Simulation summary

According to HSE06 on r2SCAN geometries, a Zn atom (bonded to 4 O; 3.86 Å from the defect) at an O vacancy (charge 0; the missing O was bonded to 3 In; nearest metals In at 1.3 Å, In at 1.7 Å, In at 3.4 Å, Zn at 3.5 Å and In at 3.5 Å) in amorphous In-Zn oxide (In:Zn = 2:1) (remark: such values missed their lab check; a learned potential made the glass; the structure isn't a minimum in HSE06; it may ionize in a larger cell; includes a lasting rearrangement of the glass) has a C_Q (e²qQ/h) of ⁶⁷Zn of 17.4 MHz.
At the LAK on r2SCAN geometries level, a Zn atom (bonded to 4 O and 1 H; to 4 O without the defect; 1.46 Å from the defect) at an O vacancy holding one H (charge -1; as H on metal; the missing O was bonded to 1 Ga and 2 Zn; nearest metals Zn at 1.5 Å, Zn at 2.1 Å, Ga at 2.7 Å, Ga at 2.9 Å and Ga at 3.4 Å) in amorphous Ga-Zn oxide (Ga:Zn = 1:1) (remark: such values missed their lab check; a learned potential made the glass; metals trap two of the electrons) shows a C_Q (e²qQ/h) of ⁶⁷Zn of 39.1 MHz.
At the LAK on r2SCAN geometries level, a Zn atom (bonded to 4 O at 1.90 to 2.05 Å) in non-crystalline Ga-Zn oxide of metal composition Ga:Zn = 1:5 (pristine, quenched model 5) (remark: such values missed their lab check; a learned potential made the glass) shows a C_Q (e²qQ/h) of ⁶⁷Zn of 25.1 MHz.
At the HSE06 on r2SCAN geometries level, a Zn atom (bonded to 4 O; 3.59 Å from the defect) at an O vacancy (charge +2; the missing O was bonded to 1 In, 1 Ga and 1 Zn; nearest metals Zn at 1.9 Å, In at 2.2 Å, Zn at 2.5 Å, Ga at 3.1 Å and Zn at 3.4 Å) in amorphous InGaZnO4 quenched at 270 K/ps (remark: such values missed their lab check; a learned potential made the glass; includes a lasting rearrangement of the glass) shows a C_Q (e²qQ/h) of ⁶⁷Zn of -21.2 MHz.
According to DFT (r2SCAN), a Zn atom (bonded to 4 O; to 5 O without the defect; 2.53 Å from the defect) at an O vacancy (charge +2; the missing O was bonded to 4 Zn; nearest metals Zn at 2.5 Å, Zn at 2.6 Å, Zn at 2.6 Å, Zn at 2.9 Å and Zn at 3.0 Å) in amorphous In-Ga-Zn oxide (In:Ga:Zn = 5:1:6) (remark: such values missed their lab check; a learned potential made the glass) has a C_Q (e²qQ/h) of ⁶⁷Zn of 43.5 MHz and an asymmetry ηQ of the quadrupole coupling tensor of 0.07.
At the DFT (r2SCAN) level, a Zn atom (bonded to 5 O; 2.93 Å from the defect) at an O vacancy holding one H (charge -1; as H on metal; the missing O was bonded to 1 In, 1 Ga and 2 Zn; nearest metals In at 1.6 Å, Ga at 1.6 Å, Zn at 2.5 Å, Ga at 2.9 Å and Zn at 2.9 Å) in amorphous In-Ga-Zn-O (In:Ga:Zn = 1:1:2) (remark: such values missed their lab check; a learned potential made the glass; metals trap two of the electrons, and in HSE06 such forms are almost never as stable as charge +1) shows a C_Q (e²qQ/h) of ⁶⁷Zn of 14.8 MHz and an asymmetry ηQ of the quadrupole coupling tensor of 0.84.
According to r2SCAN with semicore states, a Zn atom (bonded to 4 O at 1.93 to 2.05 Å) in non-crystalline Ga-Zn oxide of metal composition Ga:Zn = 2:1 (pristine, quenched model 6) (remark: such values missed their lab check; a learned potential made the glass) has a C_Q (e²qQ/h) of ⁶⁷Zn of 33.0 MHz.
At the DFT (r2SCAN) level, a Zn atom (bonded to 4 O; 3.07 Å from the defect) at an O vacancy holding one H (charge -1; as H on metal; the missing O was bonded to 2 In, 1 Ga and 1 Zn; nearest metals In at 2.0 Å, In at 2.2 Å, Zn at 2.5 Å, Ga at 3.0 Å and Zn at 3.1 Å) in amorphous In-Ga-Zn-O (In:Ga:Zn = 2:1:3) (remark: such values missed their lab check; a learned potential made the glass; metals trap two of the electrons, and in HSE06 such forms are almost never as stable as charge +1) shows a C_Q (e²qQ/h) of ⁶⁷Zn of -16.6 MHz and an asymmetry ηQ of the quadrupole coupling tensor of 0.61.
At the LAK on r2SCAN geometries level, a Zn atom (with a share of the trapped electrons; neighbours O at 2.01, 2.09 and 2.11 Å; nearest metal Ga at 2.65 Å; 1.59 Å from the defect) at an O vacancy (charge 0; the missing O was bonded to 1 In, 1 Ga and 1 Zn; nearest metals Zn at 1.6 Å, Ga at 1.6 Å, In at 2.2 Å, Ga at 3.2 Å and Ga at 3.7 Å) in amorphous In-Ga-Zn oxide (In:Ga:Zn = 3:2:1) (remark: such values missed their lab check; a learned potential made the glass) shows a C_Q (e²qQ/h) of ⁶⁷Zn of -20.3 MHz and an asymmetry ηQ of the quadrupole coupling tensor of 0.77.
According to DFT (r2SCAN), a Zn atom (bonded to 4 O; 3.48 Å from the defect) at interstitial H (charge -1; as a hydroxyl; nearest metals Zn at 2.4 Å, Ga at 2.4 Å, Ga at 2.6 Å, Ga at 2.8 Å and Zn at 3.1 Å) in amorphous In-Ga-Zn-O (In:Ga:Zn = 1:3:6) (remark: such values missed their lab check; a learned potential made the glass; metals trap two of the electrons, and in HSE06 such forms are almost never as stable as charge +1) has a C_Q (e²qQ/h) of ⁶⁷Zn of -19.4 MHz and an asymmetry ηQ of the quadrupole coupling tensor of 0.56.
At the LAK on r2SCAN geometries level, a Zn atom (bonded to 4 O; 2.83 Å from the defect) at interstitial H (charge -1; as a hydroxyl; nearest metals In at 2.4 Å, In at 2.5 Å, Zn at 2.6 Å, Zn at 2.8 Å and In at 3.0 Å) in non-crystalline In-Zn oxide of metal composition In:Zn = 1:3 (remark: such values missed their lab check; a learned potential made the glass; it may ionize in a larger cell; metals trap two of the electrons, and in HSE06 such forms are almost never as stable as charge +1) shows a C_Q (e²qQ/h) of ⁶⁷Zn of 29.0 MHz.
At the DFT (r2SCAN) level, a Zn atom (bonded to 4 O; 3.53 Å from the defect) at an O vacancy (charge +2; the missing O was bonded to 1 Ga and 3 Zn; nearest metals Ga at 2.1 Å, Zn at 2.4 Å, Zn at 2.4 Å, Zn at 2.6 Å and Zn at 3.3 Å) in amorphous Ga-Zn oxide (Ga:Zn = 1:2) (remark: such values missed their lab check; a learned potential made the glass; includes a lasting rearrangement of the glass) shows a C_Q (e²qQ/h) of ⁶⁷Zn of 25.1 MHz and an asymmetry ηQ of the quadrupole coupling tensor of 0.68.
At the r2SCAN with semicore states level, a Zn atom (bonded to 4 O at 1.99 to 2.05 Å) in amorphous In-Ga-Zn-O (In:Ga:Zn = 1:1:4) (pristine, quenched model 6) (remark: such values missed their lab check; a learned potential made the glass) shows a C_Q (e²qQ/h) of ⁶⁷Zn of 37.2 MHz.
According to HSE06 on r2SCAN geometries, a Zn atom (bonded to 4 O; 3.85 Å from the defect) at interstitial H (charge -1; as a hydroxyl; nearest metals In at 2.5 Å, In at 2.6 Å, In at 2.8 Å, In at 2.9 Å and In at 3.3 Å) in non-crystalline In-Zn oxide of metal composition In:Zn = 1:2 (remark: such values missed their lab check; a learned potential made the glass; metals trap two of the electrons, and in HSE06 such forms are almost never as stable as charge +1; includes a lasting rearrangement of the glass) has a C_Q (e²qQ/h) of ⁶⁷Zn of 23.6 MHz.
According to DFT (r2SCAN), a Zn atom (bonded to 3 O and 1 H; to 4 O without the defect; 1.79 Å from the defect) at an O vacancy holding one H (charge +1; as H on metal; the missing O was bonded to 4 Zn; nearest metals Zn at 1.9 Å, Zn at 1.9 Å, Zn at 2.1 Å, Zn at 2.6 Å and Zn at 3.2 Å) in non-crystalline In-Zn oxide of metal composition In:Zn = 1:5 (remark: such values missed their lab check; a learned potential made the glass) has a C_Q (e²qQ/h) of ⁶⁷Zn of -22.9 MHz and an asymmetry ηQ of the quadrupole coupling tensor of 0.37.
According to DFT (r2SCAN), a Zn atom (bonded to 4 O; 2.78 Å from the defect) at an O vacancy (charge +2; the missing O was bonded to 2 In and 2 Zn; nearest metals In at 2.1 Å, Zn at 2.4 Å, In at 2.6 Å, Zn at 2.8 Å and Zn at 2.8 Å) in amorphous In-Ga-Zn-O (In:Ga:Zn = 5:1:3) (remark: such values missed their lab check; a learned potential made the glass; includes a lasting rearrangement of the glass) has a C_Q (e²qQ/h) of ⁶⁷Zn of 28.5 MHz and an asymmetry ηQ of the quadrupole coupling tensor of 0.77.